Simulation summary

monoclinic Ag3 Au1 Ba2 Bi4 Ca2 (space group Cm)
functional: GGA-PBEsol
E_form: -0.66 eV atom⁻¹

Fr2LuAgI3Br3 (space group Fmm2)
functional: AM05
remark: doubtful: it includes the strain energy of another functional's geometry
E_form: -1.39 eV atom⁻¹

tetragonal Mg2 Sr1 Y1 (space group P4/mmm)
functional: vdW-DF3-opt2
E_form: -0.07 eV atom⁻¹

trigonal ordered HfS0.75Se0.5Te0.75 (space group P3m1)
functional: SCAN
remark: doubtful: it includes the strain energy of another functional's geometry
E_form: -1.15 eV atom⁻¹

orthorhombic Al1 B2 Ga2 P5 (space group Imm2)
functional: r²SCAN
E_form: -0.37 eV atom⁻¹

rhombohedral Br6 In2 Ra1 (space group R3)
functional: r2SCAN+D3(BJ)-ATM+SOC
E_form: -1.54 eV atom⁻¹

trigonal Mg2 O2 Pb1 S2 Sr1 (space group P3m1)
functional: LDA
remark: doubtful: it includes the strain energy of another functional's geometry
E_form: -1.95 eV atom⁻¹

monoclinic Ge2 Li4 N6 Sr3 (space group C2/m)
functional: r²SCAN
E_form: -0.73 eV atom⁻¹